Calculated properties

## ScCu4Zn2 (I4/mmm, tetragonal)
r2SCAN meta-GGA results
mean Bader charge (Sc): 1.60 e
mean Bader charge (Cu): -0.44 e
mean Bader charge (Zn): 0.08 e

## Tl2NiCrF6 (I4/mmm)
r²SCAN+U results
mean spins with what they induce (Ni): 2 μB
mean spins with what they induce (Cr): 4 μB

## SrFe2(P2O7)2 (P-1, triclinic)
r²SCAN+U results
electrons per atom (filled shells, Fe 3d): 5.6
band centre from the valence band top (filled shells, Fe 3d): -5.66 eV
electrons per atom (filled shells, P 3p): 1.1
band centre from the valence band top (filled shells, P 3p): -5.33 eV
electrons per atom (filled shells, O 2p): 5.1
band centre from the valence band top (filled shells, O 2p): -2.92 eV

## Bi3InTa4O16 (P1, triclinic)
r²SCAN shifted to the HSE06 gap + spin-orbit coupling results
refractive index at long wavelengths: 2.29
electronic permittivity: 5.26
refractive index at 589 nm: 2.38
birefringence at long wavelengths: 0.070
birefringence at 589 nm: 0.078
Abbe number: 21

## Au3Zn2In2 (C2/m)
r2SCAN meta-GGA results
remark: elastically unstable
elastic constant (C44): 14.4 GPa
elastic constant (C55): 17.9 GPa
elastic constant (C66): 12.5 GPa
elastic constant (C15): -9.7 GPa
elastic constant (C25): -6.5 GPa
elastic constant (C35): -15.4 GPa

## Sm2Re3Si5 (P4/mnc, tetragonal)
r2SCAN meta-GGA results
states at the Fermi level: 0.36 per eV per atom

## weberite-type Cd2Sb2O7
r2SCAN meta-GGA results
electron mass (along a): 0.23 m_e
electron mass (along b): 0.23 m_e
electron mass (along c): 0.24 m_e

## YFeCoSi2 (I-4m2, tetragonal)
r2SCAN meta-GGA results
quadrupole coupling size (Co): 15.8 MHz
highest NQR line (Co): 3.39 MHz
field gradient Vzz (Si): 2.74 ×10²¹ V/m²
field gradient's asymmetry (Si): 0.37